DFT-HSE06 gives the (100) surface of V4Cr5 (space group I4/mmm) (8.6 Å film) a density of electronic states g(E) within roughly 0.2 eV on either side of the Fermi level of 0.671 states/eV per atom.
DFT-HSE06 predicts that a (110) slab of Mg4Au3Ga (space group P4/mmm, No. 123) (t_film = 6.9 Å) (remark: doubtful) has a density of electronic states g(E) within roughly 0.2 eV on either side of the Fermi level of 0.300 states/eV per atom.
DFT-HSE06 predicts that Ir5InGa4 (space group P4/mmm) has a density of electronic states g(E) within roughly 0.2 eV on either side of the Fermi level of 0.228 states/eV per atom.
DFT-PBEsol predicts that the (100) surface of In3AlSb4 (space group C2/m) (14.0 Å film) (remark: doubtful) has a density of electronic states g(E) within roughly 0.2 eV on either side of the Fermi level of 0.413 states/eV per atom.
TM predicts that a (100) slab of Rb2CrCl4 (space group I4/mmm, No. 139) (t_film = 12.4 Å) has a density of electronic states g(E) within roughly 0.2 eV on either side of the Fermi level of 0.107 states/eV per atom, a degree of spin polarisation around EF of 100 % and a largest single-site spin moment (m_max) of 3.778 Bohr magnetons.
DFT-PBEsol gives a film, in (11-20) orientation, of MoRuGe (~8 Å thick, indexed on the ordered crystal's axes, outermost Ru replaced by Pd) a density of electronic states g(E) within roughly 0.2 eV on either side of the Fermi level of 0.805 states/eV per atom.
mBEEF predicts that the (100) surface of RhPtGe2 (space group Pmn21) (9.1 Å film) has a density of electronic states g(E) within roughly 0.2 eV on either side of the Fermi level of 0.462 states/eV per atom.
HISS gives the (001) surface of Sc3Ag2Ga4 (space group C2/m) (7.3 Å film) a density of electronic states g(E) within roughly 0.2 eV on either side of the Fermi level of 0.510 states/eV per atom.
SCAN+rVV10 gives a (110) film of Ca3Mg2Al (about 11 Å thick) a density of electronic states g(E) within roughly 0.2 eV on either side of the Fermi level of 0.774 states/eV per atom.
DFT-r2SCAN predicts that a film, in (110) orientation, of TiNb (approximately 10 Å thick) has a density of electronic states g(E) within roughly 0.2 eV on either side of the Fermi level of 1.494 states/eV per atom.
DFT-PBEsol gives the (100) surface of Ba2Mg6In (space group C2/m) (5.3 Å film) a density of electronic states g(E) within roughly 0.2 eV on either side of the Fermi level of 0.870 states/eV per atom.
HISS gives a (100) slab of SrRuPF (space group P4/nmm, No. 129) (t_film = 6.0 Å) a density of electronic states g(E) within roughly 0.2 eV on either side of the Fermi level of 0.196 states/eV per atom.
DFT-r2SCAN gives a (010) slab of HfZr3N2 (space group Amm2, No. 38) (t_film = 11.4 Å) a density of electronic states g(E) within roughly 0.2 eV on either side of the Fermi level of 0.604 states/eV per atom.
HISS predicts that the (110) surface of TaNb4Ru5 (space group P4/m) (10.1 Å film) has a density of electronic states g(E) within roughly 0.2 eV on either side of the Fermi level of 0.336 states/eV per atom.
DFT-r2SCAN gives a film, in (010) orientation, of LaRu2B2 (about 9 Å thick, with yttrium in place of the outermost lanthanum) a density of electronic states g(E) within roughly 0.2 eV on either side of the Fermi level of 0.556 states/eV per atom.
SCAN+rVV10 predicts that a (010) slab of Zr2RhAu6 (space group C2/m, No. 12) (t_film = 7.7 Å) has a density of electronic states g(E) within roughly 0.2 eV on either side of the Fermi level of 0.572 states/eV per atom.
DFT-r2SCAN predicts that a (10-10) slab of Mg2Si (space group P-62m, No. 189) (t_film = 18.2 Å) has a density of electronic states g(E) within roughly 0.2 eV on either side of the Fermi level of 0.179 states/eV per atom.
DFT-PBEsol predicts that a (10-10) slab of PdAuIn2 (space group P-3m1, No. 164) (t_film = 7.3 Å) has a density of electronic states g(E) within roughly 0.2 eV on either side of the Fermi level of 0.450 states/eV per atom.
vdW-DF-C09 gives a (100) slab of Hf2PdCu2 (space group P4/mbm, No. 127) (t_film = 6.8 Å) a density of electronic states g(E) within roughly 0.2 eV on either side of the Fermi level of 0.939 states/eV per atom.
DFT-PBEsol gives a (10-10) slab of Mg3Y3Rh2Zn (space group P-62m, No. 189) (t_film = 12.8 Å) (remark: doubtful) a density of electronic states g(E) within roughly 0.2 eV on either side of the Fermi level of 0.774 states/eV per atom.
DFT-PBEsol predicts that a (110) slab of MoCu4 (space group I4/mmm, No. 139) (t_film = 5.4 Å) has a density of electronic states g(E) within roughly 0.2 eV on either side of the Fermi level of 0.766 states/eV per atom.
DFT-PBEsol predicts that the (100) surface of Sc2In3 (space group P4/m) (17.7 Å film) has a density of electronic states g(E) within roughly 0.2 eV on either side of the Fermi level of 0.772 states/eV per atom.
DFT-HSE06 predicts that a (100) slab of Ti5ZnGa2 (space group I4/mmm, No. 139) (t_film = 9.9 Å) has a density of electronic states g(E) within roughly 0.2 eV on either side of the Fermi level of 0.707 states/eV per atom.
DFT (LDA) gives the (0001) surface of Pt7Pd2 (space group P-31m) (6.8 Å film) a density of electronic states g(E) within roughly 0.2 eV on either side of the Fermi level of 2.497 states/eV per atom.